{"formula": "Y2C3N6", "sg": "P-1", "case": "Ir substituting for Y, 1 in 6", "xc": "LDA", "theoretical widest gap near the Fermi level [eV]": 1.145, "theoretical gap between filled and empty levels [eV]": 1.145}
{"formula": "tetragonal Hf4SiP", "sg": "P4/mcc", "case": "Ta_Hf, 1 in 16", "xc": "rev-vdW-DF2", "density of states within about 0.4 eV of the Fermi level [states/eV per atom]": 0.419}
{"formula": "tetragonal Sr2CrTaO6", "sg": "I4/m", "case": "Na_Sr, 1 in 8", "xc": "r2SCAN", "remark": "not the ground state", "net spin moment of the cell [μB]": 11, "largest spin moment on one atom [μB]": 2.332}
{"formula": "orthorhombic BaMgAg (001) surface", "sg": "Pnma", "case": "9.0 Å film", "xc": "r2SCAN", "work function [eV]": 2.15}
{"formula": "tetragonal Zn2SnSe4", "sg": "P-42m", "case": "V_Se[0], 28-atom cell, from the pure elements", "xc": "r2SCAN", "formation energy [eV]": 1.81}
{"formula": "rhombohedral InGa3Al3As7", "sg": "R3m", "case": "Al_As[0] (site 3 of 7), 42-atom cell, from the pure elements", "xc": "r²SCAN+D3(BJ)", "remark": "doubtful: it includes the strain energy of another functional's geometry", "formation energy [eV]": 2.97}
{"formula": "rhombohedral La2SbSe (11-20) surface", "sg": "R-3m", "case": "8.9 Å film", "xc": "r2SCAN", "work function [eV]": 3.01}
{"formula": "triclinic InGa3PSb3 (010) surface", "sg": "P1", "case": "10.7 Å film", "xc": "SCAN+rVV10", "electron affinity [eV]": 4.13}
{"formula": "monoclinic Ag2HgGeS3Te (010) surface", "sg": "Cm", "case": "8.0 Å film", "xc": "PET-OMAD-S (machine-learned potential)", "surface energy [J/m²]": 0.27}
{"formula": "orthorhombic Sc7Sn2Te2", "sg": "Imm2", "xc": "r2SCAN", "density [g/cm³]": 5.027, "mean distance to the nearest neighbour [Å]": 2.911, "lattice constant a [Å]": 4.203, "lattice constant b [Å]": 14.02, "lattice constant c [Å]": 9.053, "mean distance from Sn to its 9 nearest neighbours [Å]": 3.007}
{"formula": "Pd9CuIn2", "sg": "P4/mmm", "case": "neutral Pd vacancy (site 4 of 4), 24-atom cell", "xc": "BEEF-vdW", "density of states within about 0.4 eV of the Fermi level [states/eV per atom]": 0.773}
{"formula": "monoclinic Sc3FeSi3", "sg": "C2/m", "case": "Ta_Sc (10-fold site), 1 in 18", "xc": "OFR2", "remark": "doubtful: it includes the strain energy of another functional's geometry", "substitution energy [eV]": 0.78}
{"formula": "AuCu5Sn6", "sg": "R-3", "xc": "EV93", "density of states within about 0.4 eV of the Fermi level [states/eV per atom]": 0.338}
{"formula": "tetragonal AlGaGe4Sb2", "sg": "I-4", "xc": "LDA", "volume [Å³ per atom]": 25.3}
{"formula": "monoclinic Y2Cu2Ga (100) surface", "sg": "C2/c", "case": "9.1 Å film", "xc": "PBEsol", "surface energy [J/m²]": 1.27}
{"formula": "tetragonal ZrCu2Si2", "sg": "I4/mmm", "xc": "SevenNet-0 (machine-learned potential)", "elastic constant C44 [GPa]": 42.79, "Poisson's ratio (Hill average)": 0.363, "longitudinal speed of sound in a polycrystal [km/s]": 5.474, "transverse speed of sound in a polycrystal [km/s]": 2.539, "elastic Debye temperature [K]": 348.8}